Computed values

* IrCr3N [Pm-3m], (111) surface, top layer a half-occupied layer of N, then Cr3Ir: DFT (r2SCAN) outward relaxation of surface N atoms relative to the slab center -0.07 Å
* AgBaP [P63/mmc], (10-11) surface, top layer a half-occupied layer of Ba, then Ag: r²SCAN+rVV10 outward relaxation of surface Ba atoms relative to the slab center -0.31 Å
* La5Si3O13 [P63/m], (10-10) surface, ending in half a plane of O over La: DFT (r2SCAN) outward relaxation of surface O atoms relative to the slab center -0.41 Å
* ScLaTeO6 [P-31c], (10-12) surface, top layer O, then 2 O: DFT (r2SCAN) outward relaxation of surface O atoms relative to the slab center -0.03 Å
* RuTiSi [Ima2], (110) surface, top layer a half-occupied layer of Ru, then Ti: DFT (r2SCAN) outward relaxation of surface Ru atoms relative to the slab center -0.42 Å
* Ag2PdS2O8 [P-1], (001) surface, top layer O, then AgO: DFT (r2SCAN) outward relaxation of surface O atoms relative to the slab center 0.01 Å
* SnGe3Te4 [Pmn21], (010) surface, top layer 2 Ge, then SnTe4: r²SCAN+rVV10 outward relaxation of surface Ge atoms relative to the slab center -0.46 Å
* ZnSrPF [P4/nmm], (101) surface, top layer P, then ZnF: DFT (r2SCAN) outward relaxation of surface P atoms relative to the slab center -0.06 Å
* La3Ag [P4/mmm], (100) surface, ending in half a plane of La over LaAg: DFT (r2SCAN) outward relaxation of surface La atoms relative to the slab center -0.24 Å
* trigonal LaF3, (10-10) surface, top layer F, then LaF, F and F: DFT (r2SCAN) outward relaxation of surface F atoms relative to the slab center 0.50 Å
* Sn7Ru3 [Im-3m], (100) surface, top layer a half-occupied layer of Sn, then RuSn4: DFT (r2SCAN) outward relaxation of surface Sn atoms relative to the slab center -0.01 Å
* LaCaSb4 [Cmmm], (111) surface, top layer Sb, then Sb and CaLa: r²SCAN+rVV10 outward relaxation of surface Sb atoms relative to the slab center -0.21 Å
* alpha-MoZnO4, (001) surface, top layer 3 O, then Zn: DFT (r2SCAN) outward relaxation of surface O atoms relative to the slab center -0.01 Å
* TaMo5 [C2/m], (100) surface, ending in 2 Mo over TaMo: DFT (r2SCAN) outward relaxation of surface Mo atoms relative to the slab center -0.11 Å
* CuScY [Pnma], (001) surface, top layer Y, then Cu: DFT (r2SCAN) outward relaxation of surface Y atoms relative to the slab center -0.04 Å
* V2CaO6 [C2/m], (111) surface, top layer O, then O and O: DFT (r2SCAN) outward relaxation of surface O atoms relative to the slab center -0.03 Å
* laurionite (PbOHCl), (101) surface, top layer Cl, then H: DFT (r2SCAN) outward relaxation of surface Cl atoms relative to the slab center -0.17 Å
* K2MnF4 [I4/mmm], (101) surface, ending in half a plane of F over K: r²SCAN+U outward relaxation of surface F atoms relative to the slab center -0.09 Å
* SnSiO3 [P2/c], (001) surface, top layer a half-occupied layer of O, then O, O and Sn2O: DFT (r2SCAN) outward relaxation of surface O atoms relative to the slab center 0.06 Å
* Bi2PdSe4O12 [P21/c], (100) surface, top layer O, then BiO: DFT (r2SCAN) outward relaxation of surface O atoms relative to the slab center 0.00 Å
* Ir4TbB4 [P42/n], (001) surface, top layer Ir2B2, then Tb: DFT (r2SCAN) outward relaxation of surface B atoms relative to the slab center -0.17 Å, outward relaxation of surface Ir atoms relative to the slab center -0.22 Å
* 2H-Si, (10-10) surface, top layer Si, then Si: DFT (r2SCAN) outward relaxation of surface Si atoms relative to the slab center -0.19 Å
* TaFeAs [Pnma], (001) surface, ending in Fe over As: DFT (r2SCAN) outward relaxation of surface Fe atoms relative to the slab center 0.01 Å
* LuKS2 [R-3m], (0001) surface, top layer a half-occupied layer of K, then S: DFT (r2SCAN) (remark: The ionisation energy lies outside the usual range, so it may be wrong) outward relaxation of surface K atoms relative to the slab center -0.35 Å